First-principles data

orthorhombic VSr3N3 [Cmcm] by SevenNet-0+D3(BJ) (machine-learned potential) → K_0 63 GPa
cubic IrCo4Ti [F-43m] by DFT-PBEsol → K_0 245 GPa
HfSe2 [P63/mmc] by rev-vdW-DF2 → K_0 37 GPa
orthorhombic ThSeF2 [Pmmn], at the lattice parameters of ThSF2 by DFT-r2SCAN → K_0 152 GPa
monoclinic aluminum arsenate [C2] by MACE-MPA-0 (machine-learned potential) → K_0 17 GPa [lab value: AlAsO4 (trigonal, P3121): bulk modulus 36 GPa]
monoclinic ZrBaS4 [C2/c] by SevenNet-l3i5 (machine-learned potential) → K_0 25 GPa
trigonal ordered CsLaTe0.5Se1.5 [P3m1] by DFT-PBEsol → K_0 32 GPa
cubic Sn3MnSr [Pm-3m], at the lattice parameters of SrMnGa3 by SevenNet-l3i5 (machine-learned potential) → K_0 104 GPa